When orthorhombic cobalt diboride in Pmmn is calculated with DFT-PBEsol, the minimum optical phonon frequency ω_min at the Γ point (imaginary modes negative) is 192.2 cm^-1. We ran DFT-HSE06 on monoclinic PbCd3Zn2Se6 in Cm and found that its electron effective mass is 0.29 mₑ. When trigonal InSnSb in P3m1 is calculated with SevenNet-0 (machine-learned potential), the minimum optical phonon frequency ω_min at the Γ point (imaginary modes negative) is 62.34 cm^-1. We ran DFT-HSE06 on orthorhombic tantalum(IV) carbide in Cmcm (constrained to the TaB lattice) and found that its minimum optical phonon frequency ω_min at the Γ point (imaginary modes negative) is -107.3 cm^-1. We ran HSEsol on tetragonal Mg4GeSe5 in I4/m (remark: doubtful: the cell's symmetry or starting geometry may have kept it from a lower structure) and found that its calculated band gap is 1.52 eV. We ran vdW-DF3-opt1 on hexagonal SrCu2Ga3 in P6/mmm and found that its formation energy is -0.32 eV/atom. We ran MACE-MPA-0 (machine-learned potential) on rhombohedral Mg2Hg3SeTe4 in R3m and found that its Voigt–Reuss–Hill shear modulus is 13.21 GPa, its aggregate Young's modulus Y (VRH) is 35.21 GPa, its elastic stiffness constant C11 is 59.20 GPa, its elastic stiffness constant C12 is 28.04 GPa, its elastic stiffness constant C13 is 20.62 GPa and its elastic stiffness constant C33 is 58.63 GPa. We ran PET-OMAD-S (machine-learned potential) on monoclinic LuIn2Te2S2 in Cm and found that its average volume per atom is 26.7 Å³ per atom. When tetragonal CsRbOsO4 in I-4 is calculated with DFT-PBEsol, the Voigt–Reuss–Hill shear modulus is 3.33 GPa, the aggregate Young's modulus Y (VRH) is 9.33 GPa, the elastic stiffness constant C11 is 26.34 GPa, the elastic stiffness constant C12 is 12.22 GPa and the elastic stiffness constant C13 is 11.16 GPa. When orthorhombic ZrPtZn2 in Cmcm is calculated with MACE-MPA-0 (machine-learned potential) (remark: doubtful: it relaxed to a cell whose proportions differ from the given one's by over 8%), the minimum optical phonon frequency ω_min at the Γ point (imaginary modes negative) is 66.77 cm^-1. When YAu2Al3 in P6/mmm is calculated with DFT-PBEsol (remark: without LO-TO splitting), the ω_max(Γ) is 435 cm^-1. We ran MACE-MPA-0 (machine-learned potential) on cubic Pt7Ni in Fm-3m (biaxial ε∥ = -1%, (001) plane) and found that its ΔE vs. the undeformed cell is 2.183 meV atom⁻¹ and its average in-plane stress (tensile positive) is -2.373 GPa.